Re(0001)/ZnF2(101) was studied in r2SCAN+rVV10, where its d_min (film–substrate) equals 2.18 Å and its interface dipole barrier equals -0.56 eV.